the vapour-phase ligand metathesis SiH(N(CH3)2)3 + SiH2Cl2 → SiCl(N(CH3)2)3 + SiH3Cl was studied in ωB97X-D3(BJ), where its activation entropy at 298 K and 1 bar (from separated reactants, singlet path) equals -192.1 J/(mol K) and its zero-point contribution to the activation enthalpy (from separated reactants, singlet path) equals 9.7 kJ/mol. Al(N(CH3)2)3 + O → Al(CH3NCH2)(N(CH3)2)2 + OH (gas-phase abstraction) was studied in ωB97X-D3(BJ), where its activation entropy at 298 K and 1 bar (from separated reactants, triplet path) equals -115.8 J/(mol K) and its zero-point contribution to the activation enthalpy (from separated reactants, triplet path) equals -14.1 kJ/mol. the gas-phase protolysis MoI4 + (CH3)2NNH2 → Mo(CH3N(CH3)NH)I3 + HI was studied in ωB97X-D3(BJ), where its activation entropy at 298 K and 1 bar (from separated reactants, triplet path) equals -186.9 J/(mol K) and its zero-point contribution to the activation enthalpy (from separated reactants, triplet path) equals 2.3 kJ/mol. Within ωB97X-D3(BJ), the gas-phase conversion of SiH2(CH3)2 to SiH3CH3 via protonolysis by H2 with release of CH4 is found to have an activation entropy at 298 K and 1 bar (from separated reactants, singlet path) of -109.2 J/(mol K) and a zero-point contribution to the activation enthalpy (from separated reactants, singlet path) of 11.3 kJ/mol. Within ωB97X-D3(BJ), the gas-phase conversion of W(CH3O)F5 to W(CH3O)2F4 via protonolysis by CH3OH with release of HF is found to have an activation entropy at 298 K and 1 bar (from separated reactants, singlet path) of -186.2 J/(mol K) and a zero-point contribution to the activation enthalpy (from separated reactants, singlet path) of 1.8 kJ/mol. the gas-phase ligand-exchange reaction SiF4 + TiCl4 → SiClF3 + TiCl3F was studied in ωB97X-D3(BJ), where its activation entropy at 298 K and 1 bar (from separated reactants, singlet path) equals -153.8 J/(mol K) and its zero-point contribution to the activation enthalpy (from separated reactants, singlet path) equals 2.0 kJ/mol. Within ωB97X-D3(BJ), the protonolysis channel of the gas-phase WBr5 + CH3CH(CH3)OH reaction leading to W(CH3CH(CH3)O)Br4 + HBr is found to have an activation entropy at 298 K and 1 bar (from separated reactants, doublet path) of -189.6 J/(mol K) and a zero-point contribution to the activation enthalpy (from separated reactants, doublet path) of -11.5 kJ/mol. Within PBE0-D3(BJ), the gas-phase reaction TiCl3(OtBu) → TiCl3(OH) + Me2C=CH2 (remark: not checked against measurements) is found to have an activation entropy at 298 K and 1 bar (one step) of 16 J/(mol K). Within ωB97X-D3(BJ) (ωB97X-V for some structures), the gas-phase addition MoO2(pentane-2,4-dionato)2 + SiH4 → Mo(SiH3O)(pentane-2,4-dionato)2(OH) (acac: acetylacetonate) is found to have an activation entropy at 298 K and 1 bar (from separated reactants, singlet path) of -154.6 J/(mol K) and a zero-point contribution to the activation enthalpy (from separated reactants, singlet path) of -1.2 kJ/mol. the gas-phase reaction Hf(CH3)2Cp2 + Si(OH)3(Si(OH)3) → Hf(Si(OH)3)(CH3)2Cp + Si(OH)3(cyclo[CHCHCHCHCH]) (second reactant: a molecular model of an oxygen vacancy, which is an Si-Si bond; surface modeled: silica) was studied in ωB97X-D3(BJ) (remark: another of the model's groups binds in the highest saddle, which may lie too low), where its activation entropy at 298 K and 1 bar (from separated reactants, singlet path) equals -226.9 J/(mol K) and its zero-point contribution to the activation enthalpy (from separated reactants, singlet path) equals 4.9 kJ/mol. Within ωB97X-D3(BJ), the gas-phase conversion of WO(CH3O)2Cl2 to WO(CH3O)3Cl via protonolysis by CH3OH with release of HCl is found to have an activation entropy at 298 K and 1 bar (from separated reactants, singlet path) of -166.1 J/(mol K) and a zero-point contribution to the activation enthalpy (from separated reactants, singlet path) of -7.2 kJ/mol. the vapor-phase conversion of Ir(CH2CHCH2)(CO)3 into Ir(CH2CHCH2)(C2H5)I(CO)3 via CH3CH2I oxidative addition was studied in ωB97X-D3(BJ), where its activation entropy at 298 K and 1 bar (from separated reactants, singlet path) equals -168.0 J/(mol K) and its zero-point contribution to the activation enthalpy (from separated reactants, singlet path) equals -3.4 kJ/mol. Within ωB97X-D3(BJ) (ωB97X-V for some structures), the gas-phase ligand-exchange reaction WHCl4 + SiH4 → WH2Cl3 + SiH3Cl is found to have an activation entropy at 298 K and 1 bar (from separated reactants, doublet path) of -157.4 J/(mol K) and a zero-point contribution to the activation enthalpy (from separated reactants, doublet path) of 7.2 kJ/mol. Within ωB97X-D3(BJ), the gas-phase reaction CpRh(CO)2 + PH3 → Rh(PH2)(CO)2 + C5H6 is found to have an activation entropy at 298 K and 1 bar (from separated reactants, singlet path) of -156.2 J/(mol K) and a zero-point contribution to the activation enthalpy (from separated reactants, singlet path) of -2.5 kJ/mol. Within ωB97X-D3(BJ) (ωB97X-V for some structures), the silyl-transfer reaction NiCl2 + SiHCl3 → Ni(SiCl3)Cl + HCl in the gas phase is found to have an activation entropy at 298 K and 1 bar (from separated reactants, singlet path) of -150.6 J/(mol K) and a zero-point contribution to the activation enthalpy (from separated reactants, singlet path) of -5.1 kJ/mol. the gas-phase protolysis Nb(CH3O)5 + N2H4 → Nb(NH2NH)(CH3O)4 + CH3OH was studied in ωB97X-D3(BJ), where its activation entropy at 298 K and 1 bar (from separated reactants, singlet path) equals -185.2 J/(mol K) and its zero-point contribution to the activation enthalpy (from separated reactants, singlet path) equals -4.0 kJ/mol.